Calculated properties

| formula | space group | case | functional | surface energy σ [J/m²] |
|---|---|---|---|---|
| Ca3Mg2Te5 | P63/mmc | (10-17) surface | r2SCAN+rVV10 | 0.65 |